First-principles data

formula & symmetry & method & E$_f$ [eV atom⁻¹] \\
\hline
SrV2O4 & C2/m & GGA-PBE & -2.41 \\
Ba$_2$AmZrO$_6$ & P4/mmm & r²SCAN & -3.30 \\
PbCuO(OH)$_5$ & P1 & r²SCAN+rVV10 & -0.91 \\
TlHg5Cl11 & C2/m & GGA-PBE & -0.71 \\
GaSe$_6$Cl$_3$ & Cm & rev-vdW-DF2 & -0.39 \\
RbPd4As2 & R-3m & r²SCAN & -0.36 \\
α-bismuth triborate & - & GGA-PBE & -2.14 \\
NaFe$_4$S$_4$ & Cm & r²SCAN+rVV10 & -0.61 \\